According to r²SCAN+U+rVV10, monoclinic RbFe$_2$Br$_6$ (C2, No. 5) has a Fe–Br nearest-neighbor distance of 2.31 Å and a Rb–Br nearest-neighbor distance of 3.37 Å. According to r²SCAN, orthorhombic HfMn$_6$Co$_6$ (Immm, No. 71) has a closest Co–Co contact distance of 2.40 Å, a Mn–Co nearest-neighbor distance of 2.51 Å and a Hf–Mn nearest-neighbor distance of 2.84 Å. According to r²SCAN, cubic Ag$_4$SnBi (F$\bar{4}$3m, No. 216) has a closest Ag–Ag contact distance of 2.82 Å, an Ag–Sn nearest-neighbor distance of 3.30 Å and an Ag–Bi nearest-neighbor distance of 3.31 Å. According to r²SCAN, orthorhombic Y$_3$Ru$_2$Ga$_3$ (Cmcm, No. 63) has a Ru–Ga nearest-neighbor distance of 2.50 Å, an Y–Ga nearest-neighbor distance of 2.95 Å and an Y–Ru nearest-neighbor distance of 2.98 Å. At the r²SCAN level, Rh5SnGe (P4/mmm) shows a Rh–Ge nearest-neighbor distance of 2.48 Å, a closest Rh–Rh contact distance of 2.73 Å and a Rh–Sn nearest-neighbor distance of 2.73 Å. At the r²SCAN level, MnPtGa (P-6m2) shows a Pt–Ga nearest-neighbor distance of 2.48 Å and a closest Mn–Mn contact distance of 2.86 Å. According to r²SCAN, TiWIr6 (P4/mmm) has a closest Ir–Ir contact distance of 2.71 Å, a W–Ir nearest-neighbor distance of 2.72 Å and a Ti–Ir nearest-neighbor distance of 2.73 Å. According to r²SCAN+rVV10, monoclinic SbNS$_2$Cl$_8$ (P2$_1$/c, No. 14) has a N–S nearest-neighbor distance of 1.54 Å, a S–Cl nearest-neighbor distance of 2.00 Å and a Sb–Cl nearest-neighbor distance of 2.38 Å. According to r²SCAN, tetragonal Zr$_2$Ru$_5$B$_2$Sb (P4/mbm, No. 127) has a Ru–B nearest-neighbor distance of 2.21 Å, a Ru–Sb nearest-neighbor distance of 2.68 Å and a Zr–B nearest-neighbor distance of 2.73 Å. According to r²SCAN, monoclinic AgCrO$_3$F (C2/m, No. 12) has a Cr–O nearest-neighbor distance of 1.61 Å, a Cr–F nearest-neighbor distance of 1.75 Å and an Ag–O nearest-neighbor distance of 2.21 Å. At the r²SCAN level, tetragonal CuAuGa (P4$_2$/mmc, No. 131) shows a Cu–Au nearest-neighbor distance of 2.57 Å and a Cu–Ga nearest-neighbor distance of 2.57 Å. According to r²SCAN+rVV10, hexagonal InAlSe$_3$ (P6$_1$, No. 169) has an Al–Se nearest-neighbor distance of 2.37 Å and an In–Se nearest-neighbor distance of 2.61 Å. According to r²SCAN, tetragonal Mg$_2$Ag$_3$ (I4/mmm, No. 139) has a Mg–Ag nearest-neighbor distance of 2.83 Å. At the r²SCAN level, Sc3OsC3 (Cmcm) shows an Os–C nearest-neighbor distance of 1.90 Å and a Sc–C nearest-neighbor distance of 2.21 Å. According to r²SCAN+rVV10, monoclinic Cs$_3$Tb$_2$YSe$_6$ (C2/m, No. 12) has a Tb–Se nearest-neighbor distance of 2.89 Å, an Y–Se nearest-neighbor distance of 2.89 Å and a Cs–Se nearest-neighbor distance of 3.56 Å. At the r²SCAN+rVV10 level, monoclinic YAgBr$_4$ (C2/m, No. 12) shows an Y–Br nearest-neighbor distance of 2.76 Å and an Ag–Br nearest-neighbor distance of 2.82 Å. According to r²SCAN, L12 LuPt3 (Pm-3m) has a Lu–Pt nearest-neighbor distance of 2.87 Å. At the r²SCAN+U level, orthorhombic CsSr$_2$NpO$_5$ (Immm, No. 71) shows a Np–O nearest-neighbor distance of 2.12 Å, a Sr–O nearest-neighbor distance of 2.44 Å and a Cs–O nearest-neighbor distance of 3.23 Å. At the r²SCAN+U level, triclinic K$_2$NpPuBr$_8$ (P$\bar{1}$, No. 2) shows a Pu–Br nearest-neighbor distance of 2.82 Å, a Np–Br nearest-neighbor distance of 2.85 Å and a K–Br nearest-neighbor distance of 3.20 Å. At the r²SCAN+rVV10 level, tetragonal potassium tetrachloroiodate (I4/mcm, No. 140) shows an I–Cl nearest-neighbor distance of 2.52 Å and a K–Cl nearest-neighbor distance of 3.17 Å. According to r²SCAN, hexagonal Zr$_6$MnTe$_2$ (P$\bar{6}$2m, No. 189) has a Zr–Mn nearest-neighbor distance of 2.64 Å and a Zr–Te nearest-neighbor distance of 3.00 Å. According to r²SCAN+rVV10, cubic Cs$_2$NaNdI$_6$ (Fm$\bar{3}$m, No. 225) has a Na–I nearest-neighbor distance of 3.06 Å, a Nd–I nearest-neighbor distance of 3.08 Å and a Cs–I nearest-neighbor distance of 4.34 Å. According to r²SCAN, monoclinic Gd$_5$Ir$_2$ (C2/c, No. 15) has a Gd–Ir nearest-neighbor distance of 2.78 Å. According to r²SCAN+rVV10, monoclinic C$_4$H$_{14}$Cl$_2$N$_2$O (C2/c, No. 15) has a H–O nearest-neighbor distance of 0.97 Å, a H–N nearest-neighbor distance of 1.03 Å, a C–H nearest-neighbor distance of 1.09 Å and a H–Cl nearest-neighbor distance of 2.09 Å.